Computed values

## (101̄0) hexagonal Ni₆Zn₂Ge surface (P6̄2m), d_slab = 17.6 Å
vdW-DF2 results
electron work function: 5.11 eV